Simulation summary

4H-SiC, Sc_Si-V_C associate, on the hexagonal site of C and the quasi-cubic site of Si, net spin 0 μB at charge -1 and 1 μB at charge -2
functional: r2SCAN meta-GGA
remark: the spin is unsure; a lower electronic state was found; such barriers missed their lab check, and real ones can be far lower
classical activation energy for electron capture at charge -1, from the CC diagram: 0.01 eV
Marcus electron-capture barrier, q = -1: 0.01 eV
Marcus-theory energy barrier to hole capture, initial charge -2: 1.88 eV

monoclinic HfO2 in P21/c, W on Hf's site next to interstitial H, net spin 2 μB at charge +1 and 1 μB at charge 0, in a metastable form at charge +1
functional: DD-r²SCAN
remark: the carrier changes its orbital on the way; one vibration describes it poorly; the carrier moves to other atoms on the way, and a lower barrier may exist; from an extrapolated curve; such barriers missed their lab check, and real ones can be far lower
classical activation energy for electron capture at charge +1, from the CC diagram: 0.00 eV